Computed values

According to harmonic transition-state theory on rev-vdW-DF2, the reaction Ru(C2H5)Cp(CO)2* → Ru(C2H4)Cp(CO)2* + H* on Ru(0001) precovered with 3.8 NH per nm² (1.59 nm² cell) (remark: this method missed its lab check on clean surfaces' barriers; may be too fast, as any rise to the separated fragments isn't counted) has a log10 of the forward rate constant in s⁻¹ at 200 °C of 4.9, a log10 of the forward rate constant in s⁻¹ at 300 °C of 6.3, a log10 of the forward rate constant in s⁻¹ at 400 °C of 7.3 and a decadic logarithm of the reactive sticking coefficient at 300 °C in the absence of blocking by the layer of 0.0. According to harmonic transition-state theory on r²SCAN+rVV10//rev-vdW-DF2, the reaction Mo(OH)* + H* → Mo* + H2O* on Mo(111) (remark: the same calculation in rev-vdW-DF2 missed its lab check on barriers; the saddle is only one stage's, and another may be higher; DFT didn't follow the whole path) has a log10(kf/s⁻¹) at 200 °C, per site at unit coverages of -7.8, a log10(kf/s⁻¹) at 300 °C, per site at unit coverages of -4.1, a log10(kf/s⁻¹) at 400 °C, per site at unit coverages of -1.5 and a common logarithm of the rate constant of the back reaction in s⁻¹ per site, at 300 °C and unit coverages of 9.7.